{"formula": "Zr2CuZn", "sg": "P4/mmm", "case": "on the lattice of Zr2AuZn", "xc": "HSE12s", "theoretical band-gap energy [eV]": 0.0}
{"formula": "Ba2PtCu", "sg": "Amm2", "xc": "AM05", "theoretical band-gap energy [eV]": 0.0}
{"formula": "AlB2N3", "sg": "I-4m2", "xc": "PBEsol0", "theoretical band-gap energy [eV]": 5.2}
{"formula": "tetragonal SrC2", "sg": "I4/mmm", "case": "(110) plane strained biaxially by -2.4%", "xc": "PBEsol0", "theoretical band-gap energy [eV]": 3.5}